First-principles data

crystal & symmetry & method & ΔE$_f$ [eV per atom] \\
\hline
BiInAg$_7$Au & Pm & vdW-DF-C09 & 0.06 \\